Computed values

## In-Ga-Zn oxide (amorphous, 2:1:1 metal atomic ratio), O atom (bonded to 1 In, 1 Ga and 1 Zn at 1.88 to 2.09 Å), defect-free, quenched sample 5
HSE06 on r²SCAN geometries results
remark: such values missed their lab check; a learned potential made the glass
quadrupole coupling C_Q of ¹⁷O: 5.62 MHz

## In-Ga-Zn oxide (amorphous, 1:1:2 metal atomic ratio), O atom (bonded to 2 In, 1 Ga and 1 Zn; 3.14 Å from the defect) at an O vacancy holding one H (charge +1; as H on metal; the missing O was bonded to 1 In, 1 Ga and 2 Zn; nearest metals Zn at 1.6 Å, In at 2.0 Å, Ga at 2.5 Å, Zn at 3.1 Å and Zn at 3.3 Å)
r²SCAN results
remark: such values missed their lab check; a learned potential made the glass; includes a lasting rearrangement of the glass
quadrupole coupling C_Q of ¹⁷O: -3.58 MHz
field-gradient asymmetry η: 0.87

## low-density a-InGaZnO4 (ρ = 5.53 g/cm³), O atom (bonded to 1 In, 2 Ga and 1 Zn at 1.87 to 2.40 Å), defect-free, quenched sample 8
HSE06 on r²SCAN geometries results
remark: such values missed their lab check; a learned potential made the glass
quadrupole coupling C_Q of ¹⁷O: 3.62 MHz

## amorphous In-Ga-Zn oxide (In:Ga:Zn = 1:3:2), O atom (bonded to 2 Ga and 1 Zn; 3.59 Å from the defect) at interstitial H (charge -1; as a hydroxyl; nearest metals Zn at 2.4 Å, Zn at 2.5 Å, Ga at 2.5 Å, Zn at 2.8 Å and In at 3.1 Å)
HSE06 on r²SCAN geometries results
remark: such values missed their lab check; a learned potential made the glass; metals trap two of the electrons, and in HSE06 such forms are almost never as stable as charge +1; includes a lasting rearrangement of the glass
quadrupole coupling C_Q of ¹⁷O: 4.94 MHz

## amorphous In-Ga-Zn oxide (In:Ga:Zn = 2:2:1), O atom (bonded to 3 Ga at 1.85 to 2.05 Å), defect-free, quenched sample 3
r²SCAN with semicore states results
remark: such values missed their lab check; a learned potential made the glass
quadrupole coupling C_Q of ¹⁷O: 5.46 MHz

## In-Ga-Zn oxide (amorphous, 1:2:1 metal atomic ratio), O atom (bonded to 2 Ga and 1 Zn; to 1 In, 2 Ga and 1 Zn without the defect; 2.02 Å from the defect) at interstitial H (charge -1; as a hydroxyl; nearest metals Ga at 2.4 Å, Zn at 2.5 Å, Zn at 2.5 Å, In at 2.6 Å and Ga at 2.8 Å)
LAK on r²SCAN geometries results
remark: such values missed their lab check; a learned potential made the glass; metals trap two of the electrons, and in HSE06 such forms are almost never as stable as charge +1
quadrupole coupling C_Q of ¹⁷O: 3.31 MHz

## In-Ga-Zn oxide (amorphous, 1:3:6 metal atomic ratio), O atom (bonded to 2 In and 2 Zn; 4.00 Å from the defect) at an O vacancy (charge +2; the missing O was bonded to 1 Ga and 3 Zn; nearest metals Zn at 2.2 Å, Ga at 2.5 Å, Zn at 2.6 Å, Zn at 2.7 Å and Zn at 3.4 Å)
HSE06 on r²SCAN geometries results
remark: such values missed their lab check; a learned potential made the glass
quadrupole coupling C_Q of ¹⁷O: -2.52 MHz

## amorphous In-Ga-Zn oxide (In:Ga:Zn = 3:1:1), O atom (bonded to 2 In and 2 Ga at 1.91 to 2.19 Å), defect-free, quenched sample 1
HSE06 on r²SCAN geometries results
remark: such values missed their lab check; a learned potential made the glass
quadrupole coupling C_Q of ¹⁷O: -2.31 MHz

## In-Ga-Zn oxide (amorphous, 4:2:3 metal atomic ratio), O atom (bonded to 2 In and 1 Zn at 1.91 to 2.12 Å), defect-free, quenched sample 5
LAK on r²SCAN geometries results
remark: such values missed their lab check; a learned potential made the glass
quadrupole coupling C_Q of ¹⁷O: 4.59 MHz

## amorphous In-Ga-Zn oxide (In:Ga:Zn = 4:1:1), O atom (bonded to 2 In, 1 Ga and 1 Zn at 1.92 to 2.28 Å), defect-free, quenched sample 2
r²SCAN results
remark: such values missed their lab check; a learned potential made the glass
quadrupole coupling C_Q of ¹⁷O: 2.77 MHz
field-gradient asymmetry η: 0.84

## amorphous In-Ga-Zn oxide (In:Ga:Zn = 2:1:2), O atom (bonded to 3 In and 1 Zn at 1.98 to 2.27 Å), defect-free, quenched sample 1
r²SCAN with semicore states results
remark: such values missed their lab check; a learned potential made the glass
quadrupole coupling C_Q of ¹⁷O: 1.27 MHz

## amorphous In-Zn oxide (In:Zn = 1:1), O atom (bonded to 3 In and 1 Zn; 3.20 Å from the defect) at interstitial H (charge +1; as a hydroxyl; nearest metals In at 2.6 Å, In at 2.6 Å, In at 2.7 Å, In at 2.8 Å and In at 2.8 Å)
HSE06 on r²SCAN geometries results
remark: such values missed their lab check; a learned potential made the glass; includes a lasting rearrangement of the glass
quadrupole coupling C_Q of ¹⁷O: -2.52 MHz

## amorphous indium-zinc oxide (1:2 In:Zn), O atom (bonded to 2 In and 2 Zn; 3.42 Å from the defect) at interstitial H (charge -1; as a hydroxyl; nearest metals Zn at 2.3 Å, Zn at 2.4 Å, Zn at 2.5 Å, In at 2.8 Å and Zn at 3.0 Å)
LAK on r²SCAN geometries results
remark: such values missed their lab check; a learned potential made the glass; metals trap two of the electrons, and in HSE06 such forms are almost never as stable as charge +1
quadrupole coupling C_Q of ¹⁷O: 2.31 MHz

## amorphous gallium-zinc oxide (1:2 Ga:Zn), O atom (bonded to 2 Ga and 2 Zn; 3.55 Å from the defect) at an O vacancy holding one H (charge +1; as H on metal; the missing O was bonded to 1 Ga and 3 Zn; nearest metals Ga at 1.8 Å, Zn at 1.9 Å, Zn at 2.4 Å, Zn at 3.0 Å and Zn at 3.2 Å)
r²SCAN results
remark: such values missed their lab check; a learned potential made the glass
quadrupole coupling C_Q of ¹⁷O: 3.67 MHz
field-gradient asymmetry η: 0.36

## amorphous In-Ga-Zn oxide (In:Ga:Zn = 5:1:3), O atom (bonded to 2 In, 1 Ga and 1 Zn; 3.37 Å from the defect) at interstitial H (charge -1; as H on metal; nearest metals In at 2.0 Å, In at 2.1 Å, In at 2.3 Å, Zn at 2.8 Å and Ga at 3.4 Å)
HSE06 on r²SCAN geometries results
remark: such values missed their lab check; a learned potential made the glass; usually not the lowest form at this charge
quadrupole coupling C_Q of ¹⁷O: 3.22 MHz

## amorphous In-Ga-Zn oxide (In:Ga:Zn = 5:1:6), O atom (bonded to 1 In and 3 Zn at 2.02 to 2.16 Å), defect-free, quenched sample 4
r²SCAN with semicore states results
remark: such values missed their lab check; a learned potential made the glass
quadrupole coupling C_Q of ¹⁷O: 3.38 MHz

## amorphous In-Ga oxide (In:Ga = 2:1), O atom (bonded to 1 In and 2 Ga; 3.30 Å from the defect) at an O vacancy holding one H (charge -1; as H on metal; the missing O was bonded to 2 In and 1 Ga; nearest metals In at 1.4 Å, In at 1.9 Å, Ga at 2.2 Å, In at 3.4 Å and In at 3.4 Å)
LAK on r²SCAN geometries results
remark: such values missed their lab check; a learned potential made the glass; metals trap two of the electrons, and in HSE06 such forms are almost never as stable as charge +1
quadrupole coupling C_Q of ¹⁷O: 4.94 MHz

## amorphous indium-gallium oxide (1:5 In:Ga), O atom (neighbours Ga at 1.86 Å (which has 5 O), Ga at 1.93 Å (4 O), In at 2.07 Å (6 O); 3.8 Å from the defect) at an O vacancy holding two H (charge 0; as two H on metals; the missing O was bonded to 3 Ga; nearest metals Ga at 2.0 Å, Ga at 2.0 Å, Ga at 2.5 Å, Ga at 3.2 Å and Ga at 3.6 Å)
r²SCAN results
remark: such values missed their lab check; a learned potential made the glass
quadrupole coupling C_Q of ¹⁷O: 4.75 MHz
field-gradient asymmetry η: 0.33

## In-Ga-Zn oxide (amorphous, 10:1:1 metal atomic ratio), O atom (bonded to 2 In and 2 Zn; 3.40 Å from the defect) at an O vacancy holding two H (charge +2; as one H on metal and a hydroxyl; the missing O was bonded to 2 In, 1 Ga and 1 Zn; nearest metals In at 2.1 Å, Zn at 2.2 Å, In at 2.2 Å, Ga at 2.4 Å and Ga at 3.7 Å)
LAK on r²SCAN geometries results
remark: such values missed their lab check; a learned potential made the glass
quadrupole coupling C_Q of ¹⁷O: 3.02 MHz

## amorphous form of Ga2O3, O atom (bonded to 3 Ga; 3.39 Å from the defect) at interstitial H (charge +1; as a hydroxyl; nearest metals Ga at 2.3 Å, Ga at 2.3 Å, Ga at 2.8 Å, Ga at 2.8 Å and Ga at 3.2 Å)
r²SCAN results
remark: such values missed their lab check; a learned potential made the glass; the sign means little, as η is near 1
quadrupole coupling C_Q of ¹⁷O: -3.97 MHz
field-gradient asymmetry η: 0.95